Formula  Symmetry  Case  Functional  Remark  Result
ferroelectric orthorhombic hafnia  -  La_Hf defect, charge +2, spin 3/2, about C1 symmetry, nucleus: O with 2 Hf at 2.01 to 2.12 Å, 1 O at 2.29 Å and 1 La at 2.48 Å, 2.29 Å from the atom with the most spin  DFT-HSE06  a lower, rearranged state exists; the ground state is unsure; the defect's images may have set the spin's place; the electron may be partly the host's own  ¹⁷O hyperfine coupling (Axx + Ayy + Azz)/3 -15.2 MHz; anisotropic ¹⁷O hyperfine coupling constant b (A∥ = a + 2b) -19.2 MHz; nuclear quadrupole coupling constant of ¹⁷O -5.74 MHz; nuclear quadrupole coupling asymmetry η 0.55; atomic spin population (Voronoi partitioning) 0.355 electrons; s-orbital spin population in the atom's PAW sphere 0.008 electrons
ordered Hf0.5Zr0.5O2  Pc, #7  Ta_Hf–N_O, polar orthorhombic phase, Hf and Zr in alternate (001) planes, charge +1, spin 1/2, on the O site with 2 Hf and 1 Zr at a mean 2.11 Å, about C1 symmetry, nucleus: O with 1 Ta at 2.07 Å, 1 Hf at 2.08 Å and 1 Zr at 2.20 Å, 2.64 Å from the atom with the most spin  r2SCAN on HSE06 geometries  this charge is never the stable one; in a test radical the isotropic part was over 25% off the all-electron value  ¹⁷O hyperfine coupling (Axx + Ayy + Azz)/3 -9.73 MHz; anisotropic ¹⁷O hyperfine coupling constant b (A∥ = a + 2b) -7.32 MHz
baddeleyite (zirconium dioxide)  -  S_O defect, charge +3, spin 1/2, on the O site with 3 Zr at a mean 2.09 Å, about C1 symmetry, nucleus: O with 4 Zr at 2.12 to 2.31 Å, 2.89 Å from the atom with the most spin  PBEsol on HSE06 geometries  this charge is never the stable one  ¹⁷O hyperfine coupling (Axx + Ayy + Azz)/3 -4.01 MHz; anisotropic ¹⁷O hyperfine coupling constant b (A∥ = a + 2b) -4.02 MHz; nuclear quadrupole coupling constant of ¹⁷O -0.72 MHz; atomic spin population (Voronoi partitioning) 0.028 electrons
hafnon (hafnium silicate)  -  H_i–P_Si, charge -1, spin 1/2, about C1 symmetry, nucleus: O with 1 P at 1.70 Å and 2 Hf at 2.10 to 2.11 Å, 1.7 Å from the atom with the most spin  DFT-HSE06  this charge is never the stable one  ¹⁷O hyperfine coupling (Axx + Ayy + Azz)/3 -31.3 MHz; anisotropic ¹⁷O hyperfine coupling constant b (A∥ = a + 2b) -10.6 MHz; nuclear quadrupole coupling constant of ¹⁷O -3.71 MHz; nuclear quadrupole coupling asymmetry η 0.49; atomic spin population (Voronoi partitioning) 0.071 electrons; s-orbital spin population in the atom's PAW sphere 0.004 electrons
alpha-Al2O3  R-3c  Sc on Al's site, charge -1, spin 1/2, about C1 symmetry, nucleus: O with 4 Al at 1.85 to 1.98 Å, 3.31 Å from the atom with the most spin  DD-PBE0 on HSE06 geometries  -  ¹⁷O hyperfine coupling (Axx + Ayy + Azz)/3 -13.1 MHz; anisotropic ¹⁷O hyperfine coupling constant b (A∥ = a + 2b) -1.10 MHz; nuclear quadrupole coupling constant of ¹⁷O 2.31 MHz; atomic spin population (Voronoi partitioning) 0.018 electrons